compound  space group  case  functional  remark  result  experiment
TaWO₄  Cmmm  (010) facet, 10.6-Å-thick slab  DFT-PBEsol  -  surface energy σ 1.57 J/m²  -
SiGeO4  F-43m  -  DFT-PBEsol  -  mixing energy relative to SiO₂ and GeO₂ in the Fd-3m structure 3.781 meV per atom  -
Pt₂Ni  -  film, in (0001) orientation,, thickness ≈ 13 Å, indexed as {111} in the underlying cubic cell, Ir substituted for the outermost Pt  DFT (LDA)  -  theoretical band gap 0.00 eV  -
GeSi₁₁  Pmm2  -  DFT-HSE06  -  theoretical widest DOS gap near the Fermi level EF 1.276 eV; theoretical occupied-unoccupied gap 1.276 eV  -
ordered Ba₀.₅Sr₀.₅Si₂  P-3m1  substitutional In impurity at the Si site (site 1 of 2), 1 of 16 replaced  RPBE  doubtful: it includes the strain energy of another functional's geometry  substitution energy 0.36 eV  -
Hf5CN4  I4/m  (110) surface, 20.4 Å film  DFT-PBE  -  surface energy σ 2.04 J/m²  -
ZrNbP  Pnma  (001) facet, 8.2-Å-thick slab  DFT-PBEsol  -  work function Φ 4.08 eV  -
cubic boron monoarsenide  -  (110) facet, 5.1-Å-thick slab  DFT (LDA)  -  work function Φ 5.61 eV  -
Sn₂GeSe₆  P-31m  two-dimensional crystal, 2-layer  PBE+D3(BJ)  -  theoretical band gap 0.35 eV  -
RuCoNi  P21/m  (010) surface, 6.4 Å film  vdW-DF  -  magnetic moment per atom 0.64 μB/atom  -
cobalt blue (CoAl₂O₄)  -  -  DFT-PBEsol  -  largest local spin magnetic moment μ_spin 2.427 Bohr magnetons  ordered moment = 1.9 μB (spinel, for Co, collinear, along [001])
GeBi₂Te₄  R3m  -  DFT-PBEsol  doubtful  electron effective mass 0.12 mₑ  -
Li₂Ag₄SnGe  R-3m  neutral antisite Li on the Ge sublattice, supercell of 32 atoms  DFT-PBE  doubtful  average DOS within approximately ±0.4 eV of the Fermi level 0.229 states/eV per atom  -
SnGe₂Si₃N₈  C2  neutral vacant Si site (site 2 of 2), supercell of 28 atoms  DFT-r2SCAN  -  M_tot per cell 4 Bohr magnetons  -
CuAu-ordered Al₀.₅Ga₀.₅As  P-4m2  neutral vacant Al site, supercell of 32 atoms  DFT-PBE  doubtful: the moment doesn't fit the electron count, so bands are partly filled on this k-mesh  M_tot per cell 1.888 Bohr magnetons; largest local spin magnetic moment μ_spin 0.123 Bohr magnetons  -
AlIn₂Ga₉N₁₂  Cm  -  DFT-PBEsol  -  directional harmonic mean hole mass ⟨1/mh*⟩⁻¹ 0.454 mₑ; mixing energy relative to InGa₃N₄ and AlGa₃N₄ in the Cm structure -5.891 meV per atom  -
Y₂ScGaN₄  R3m  (11-20) facet, 4.9-Å-thick slab  r2SCAN+rVV10  -  CBM depth below vacuum 2.79 eV  -
PbSnSTe  Pmmn  (100) facet, 8.7-Å-thick slab  DFT-PBE  -  CBM depth below vacuum 3.70 eV  -
PtCuSn₂  Pnnm  (010) facet, 14.1-Å-thick slab  DFT-PBEsol  -  surface energy σ 1.06 J/m²  -
CoAgAl2  P4/mmm  (110) surface, 4.0 Å film  DFT-PBEsol  doubtful  magnetic moment per atom 0.14 μB/atom  -
ordered Ta₀.₅Nb₀.₅N  P-6m2  substitutional Bi impurity at the Nb site (site 1 of 2), 1 of 12 replaced  DFT (LDA)  doubtful: it includes the strain energy of another functional's geometry  substitution energy 7.45 eV  -
NaLi₆Sc  R-3m  substitutional Zn impurity at the Li site (next to 4 Li, 1 Na and 3 Sc), 1 of 24 replaced  optB86b-vdW  -  average DOS within approximately ±0.4 eV of the Fermi level 0.767 states/eV per atom  -
titanium(III) nitride  -  (001) facet, 8.5-Å-thick slab  RPBE  doubtful: it includes the strain energy of another functional's geometry  surface energy σ 1.06 J/m²  -
antimonic oxide  Cmcm  substitutional F impurity at the O site (site 3 of 3), 1 of 30 replaced  PBEsol+D3(BJ)  doubtful: it includes the strain energy of another functional's geometry  substitution energy -0.01 eV  -